According to v2-sregTM, NiCu₂In₃ in P3m1 (lattice fixed to that of NiAg₂In₃) has a DOS near EF (about ±0.2 eV) of 0.461 states/eV per atom. At the r²SCAN level, Bi₅As₄S in Immm shows a DOS near EF (about ±0.2 eV) of 0.467 states/eV per atom.